First-principles data

## Ge DB (back bonds: 2 Ge, 1 O) + H near the GeO2/Ge(001) interface, 0.8 Å from interface 1 on the Ge side
r²SCAN results
remark: one site in one model; this method missed its lab check
Ge-H bond length (charge state 0): 1.511 Å
harmonic Ge-H stretch wavenumber (charge state 0): 2215 cm-1
anharmonic Ge-H stretch wavenumber (charge state 0): 2149 cm-1
harmonic Ge-D stretch wavenumber (charge state 0): 1578 cm-1
anharmonic Ge-D stretch wavenumber (charge state 0): 1544 cm-1